r2SCAN with spin–orbit coupling run on Pt3Mn2Ta (P4/mmm, #123) finished: magnetic anisotropy energy density = 1.34 MJ/m³, E_MAE = 0.38 meV per magnetic atom